First-principles data

Bi2SSe2, freestanding sheet | GAM (remark: doubtful) | conduction band minimum below the vacuum level: 5.20 eV
B4PAsSb2(11-20) surface (R3m, #160), film thickness 7.0 Å | HISS | theoretical E_gap: 1.43 eV
BaCaSb (P4/nmm), neutral Sb vacancy, 24-atom cell, from the pure elements | hybrid DFT (HSE06) (remark: doubtful: it includes the strain energy of another functional's geometry) | defect formation enthalpy ΔH_f: 3.61 eV
CrRh2(10-10) surface (P63/mmc, #194), film thickness 4.6 Å | DFT (PBEsol) (remark: doubtful) | surface energy: 2.82 J/m²
LaIrSn(10-10) surface (P-62m, #189), film thickness 19.3 Å | SG4 | density of states within about 0.2 eV of the Fermi energy: 0.720 states/eV per atom
Ba2Rh (P-3m1), neutral C interstitial, 36-atom cell, Ba-rich | r2SCAN+SOC (remark: doubtful: it includes the strain energy of another functional's geometry) | defect formation enthalpy ΔH_f: 0.11 eV
MnAu2Al (P4/mmm, #123), neutral Mn-on-Al antisite defect (MnAl), 32-atom host supercell, chemical potentials taken from the elemental phases | DFT (r2SCAN) (remark: not the ground state) | defect formation enthalpy ΔH_f: 0.06 eV
Ga2AlNP2 (Cm, #8), neutral missing P atom (VP) (site 3 of 4), supercell of 36 atoms | DFT (PBEsol) | mean outward relaxation of the nearest neighbours around the defect: -0.515 Å | maximum host-atom displacement: 1.477 Å
ZrTaIr6 (P4/mmm, #123), neutral Zr-on-Ta antisite defect (ZrTa), supercell of 32 atoms | hybrid DFT (HSE06) | density of states within about 0.4 eV of the Fermi energy: 0.382 states/eV per atom
BaPd2Ga (Pmmn, #59) | DFT (PBEsol) (remark: without LO-TO splitting) | highest phonon wavenumber at q = 0 (without LO–TO splitting): 232 1/cm
Ca2AsH (Cmcm, #63), neutral H self-interstitial (H_{i}), 32-atom host supercell, chemical potentials taken from the elemental phases | hybrid DFT (HSE06) (remark: doubtful: it includes the strain energy of another functional's geometry) | defect formation enthalpy ΔH_f: 1.61 eV
Ag5Al6 (C2/m, #12), Cd atom occupying an Al lattice site (CdAl) (next to 2 Ag and 10 Al), 1/18 substitution | DFT (LDA) (remark: doubtful: it includes the strain energy of another functional's geometry) | ΔE_sub: 0.52 eV
orthorhombic SrHfO3 (Pnma, #62), Mn atom occupying a Hf lattice site (MnHf), 1/8 substitution | DFT (PBEsol) | ΔE_sub: 5.66 eV
BaSrAg8Zn2 (P-6m2, #187) | MACE-MPA-0 (machine-learned potential) | G_H: 18.97 GPa | Hill-averaged Young's modulus: 50.56 GPa | C11: 71.02 GPa | C12: 34.68 GPa | C13: 39.61 GPa | C33: 87.79 GPa
Zn2InAl2 (I4/mmm, #139) | hybrid DFT (HSE06) (remark: doubtful: it includes the strain energy of another functional's geometry) | E_f: 0.08 eV per atom
Mg8Pd2Sn3 (Cmmm), (100) surface, 13.0 Å film | DFT (r2SCAN) | electron work function: 3.90 eV
ScPd5Te (P4/mmm, #123), P atom occupying a Te lattice site (PTe), 1/4 substitution | HSE12s | density of states within about 0.4 eV of the Fermi energy: 0.234 states/eV per atom
KTaO3 (Pm-3m, #221), W atom occupying a K lattice site (WK), 1/8 substitution | mTASK (remark: doubtful: the moment doesn't fit the electron count, so bands are partly filled on this k-mesh) | total spin moment per cell: 3.741 Bohr magnetons | largest single-site spin moment (m_max): 3.234 Bohr magnetons
Ca3IrAl3Si2(10-10) surface (P-62m, #189), film thickness 11.8 Å | DFT (r2SCAN) | average nearest-neighbour interatomic distance: 2.725 Å | vertical distance between the film's topmost and bottommost nuclei: 11.14 Å | shortest nearest-neighbor distance: 2.621 Å
RuPb8 (P-62m, #189) | hybrid DFT (HSE06) | E_f: 0.07 eV per atom
MgRu2Al3(110) surface (P4/mmm, #123), film thickness 8.7 Å | r2SCAN+D3(BJ)-ATM+SOC | electron work function: 4.42 eV
WAu9Sn2 (P1, #1), intermediate defect pair | HISS (remark: doubtful: it includes the strain energy of another functional's geometry) | pair association energy (negative favors association): -0.262 eV
RhCu3Al6(11-20) surface (P3m1, #156), film thickness 8.3 Å | hybrid DFT (HSE06) (remark: doubtful) | density of states within about 0.2 eV of the Fermi energy: 0.199 states/eV per atom
CaMnNiP2(100) surface (I-4m2, #119), film thickness 7.5 Å | DFT (LDA) | net magnetization: 0.24 μ_B/atom